First-principles data

formula	case	method	wavenumber of the lowest-lying optical phonon at the Brillouin zone centre (negative if imaginary) [cm⁻¹]
germanium monophosphide	2D form, +1.5% biaxial strain in its plane	PET-OMAD-S (machine-learned potential)	60.72